DFT results

compound; space group; system; lab value; functional; remark; result
SrNi2PbO6; Amm2; -; -; r2SCAN meta-GGA; -; total magnetic moment per atom 0.17 Bohr magnetons per atom
V4Co4N; Imm2; under uniaxial strain of -1% in the [010] direction; -; GGA-PBEsol; -; total magnetic moment per atom 0.13 Bohr magnetons per atom
In3AsSb2; Imm2; under uniaxial strain of -1.5% in the [100] direction; -; GGA-PBEsol; -; atomic volume 32.2 Å³/atom
TiNbO4; Cmmm; -; -; WC; -; density of states within about 0.2 eV of the Fermi energy 0.556 states/eV per atom
InAlP2; P-4m2; -0.5% uniaxial strain along [110]; Al0.5In0.5P (alloy, F-43m): smallest direct gap 2.61 eV (film, 6e+17 carriers per cm³, p-type cladding layer in laser structure, photoreflectance); HSE06 hybrid DFT; -; calculated band gap Eg 2.29 eV
TiCo2Al; P4/mmm; -; -; GGA-PBEsol; -; atomic volume 11.9 Å³/atom
La3Au3As4; I-43d; -; -; AM05; -; calculated minimum direct energy gap 0.559 eV
Al3SbAs2; P3m1; +4.5% shear strain between [11-20] and [1-100]; -; GGA-PBE; without LO-TO splitting; highest optical phonon frequency at Γ 358 cm⁻¹
Pb3Hf2SnO9; P4mm; -; -; GGA-PBEsol; -; formation energy per atom -2.27 eV atom⁻¹
AgNi2Sn; Pmm2; -; -; r2SCAN meta-GGA; -; atomic volume 14.5 Å³/atom
CuAl; Pm-3m; -; CuAl (body-centered orthorhombic): density 5.13 g/cm³; GGA-PBEsol; -; "mass density 5.847 g/cm³; ⟨dNN⟩ 2.556 Å; cell length a 2.951 Å; average nearest-neighbor distance at the 8-coordinate Cu site 2.556 Å"
CrC; P-6m2; at the lattice parameters of WC; -; GGA-PBE; -; total magnetic moment per atom 0.00 Bohr magnetons per atom
SiSb; P-6m2; -; -; GGA-PBE; -; formation energy per atom 0.63 eV atom⁻¹
ScNbP2Cl2; Pm; -; -; vdW-DF-C09; -; atomic volume 18.3 Å³/atom
Fe2SSe; P21/m; under uniaxial strain of -2% in the [100] direction; -; GGA-PBE; -; atomic volume 15.3 Å³/atom
Ti7NbN8; C2/m; under uniaxial strain of -2% in the [100] direction; -; GGA-PBEsol; -; "longest N bond length in the first coordination shell 2.159 Å; mean transverse strain ε_trans 0.578 %"
In5P3As2; R3m; -1.2% biaxial strain in the (0001) plane; -; PET-OMat-S (machine-learned potential); -; atomic volume 27.2 Å³/atom
Li4SrSe2Cl2; P4/mmm; -; -; GGA-PBEsol; -; atomic volume 23.3 Å³/atom
HfTiW2Mo2; Imm2; -; -; PET-MAD-S 1.6 (machine-learned potential); -; incompressibility 176 GPa
Au2NiSn; Fm-3m; -; -; r2SCAN meta-GGA; -; "cell length a 6.463 Å; mass density 14.06 g/cm³; ⟨dNN⟩ 2.799 Å"
TiSiO4; F-43m; at the lattice parameters of ZrSiO4; -; SevenNet-0 (machine-learned potential); -; "polycrystalline longitudinal sound velocity 7.963 km s⁻¹; polycrystalline shear wave velocity 4.404 km s⁻¹; Debye temperature from elastic constants 506.5 K"
GeSi2; C2/m; -; -; TPSS; -; calculated band gap Eg 0.59 eV
NbSiCSn; P3m1; -; -; PET-MAD-S 1.6 (machine-learned potential); -; formation energy per atom 0.72 eV atom⁻¹
GaAl3N4; R-3m; -0.75% biaxial strain in the (11-20) plane; -; MACE-MPA-0 (machine-learned potential); -; atomic volume 8.6 Å³/atom